DFT results

Q: What does WC give for Ca₂ZnH₃O₃F₃ (space group Cm) (remark: doubtful: it includes the strain energy of another functional's geometry)?
A: The energy relative to the composition-weighted average of CaHOF and ZnHOF in their R3m forms is 4.332 meV atom⁻¹.